AgCuCl2 (space group R-3m) was studied in DFT (r2SCAN), where its CBM effective mass equals 0.29 m_e. Sn2NS (space group P4/mmm) was studied in DFT (PBEsol), where its K0 equals 76 GPa. Within optB88-vdW, SnGeBi2Te5 (space group R3m) is found to have an enthalpy of formation of -0.21 eV/atom. Within MACE-MPA-0+D3(BJ) (machine-learned potential), ZrSSe (space group P3m1) (constrained to the SnSSe lattice) is found to have a G_Hill of 21.01 GPa, a Hill Young's modulus EH of 50.83 GPa, an elastic stiffness coefficient c11 of 114.9 GPa, an elastic stiffness coefficient c12 of 17.93 GPa, an elastic stiffness coefficient c13 of 4.71 GPa and an elastic stiffness coefficient c33 of 31.28 GPa. Within rVV10, MoWTe4 (space group Pmma) ([001] axis strained by +1%, remaining dimensions unchanged) is found to have a calculated E_gap of 0.74 eV. Nb4Ta2O15 (space group Cm) was studied in DFT (PBEsol), where its volume equals 12.7 Å^3/atom. Within PET-OMat-S (machine-learned potential), NbTaCN (space group Pmm2) is found to have a minimum optical phonon frequency ω_min at the Γ point (imaginary modes negative) of 138.4 cm-1. Within r2SCAN+SOC, AlSn (space group P63/mmc) (remark: doubtful) is found to have a density of states at the Fermi energy of 0.385 states/eV per atom and a ⟨vF⟩ of 7.494 10⁵ m/s. GaAlCu2O4 (space group P-3m1) ((0001) biaxial strain, ε = -1%) was studied in TPSS, where its calculated minimum direct band gap equals 2.147 eV. MoWTa2Se8 (space group P3m1) ((0001) biaxial strain, ε = -3%) was studied in DFT (LDA), where its density of states N(E) averaged over approximately EF ± 0.4 eV equals 0.393 states/eV per atom. Within GFN1-xTB (tight binding), Ga4P2AsSb (space group Cm) is found to have a K0 of 62 GPa. SnTiBa2O6 (space group Pmm2) (+1% biaxial (010) strain at constant perpendicular cell length) was studied in DFT (PBE) (remark: doubtful), where its hole effective mass (harmonic mean over directions) equals 1.152 m_e. Within PET-OMat-S+D3(BJ) (machine-learned potential), Bi2Sb2S3Se3 (space group R3m) is found to have a volume of 26.1 Å^3/atom. Within PET-OMat-S (machine-learned potential), Ag5Eu (space group P6/mmm) ((0001) biaxial strain, ε = +0.5%) is found to have a strain energy of 0.309 meV per atom and an avg. in-plane stress (+ = tension) of 0.448 GPa. Within DFT (PBE), Pb3Ru4Si (space group R3) (remark: without LO-TO splitting) is found to have an ω_max(Γ) of 371 cm-1. NbTaO4 (space group Pmmm) (under 9 GPa pressure) was studied in DFT (r2SCAN), where its volume equals 11.4 Å^3/atom.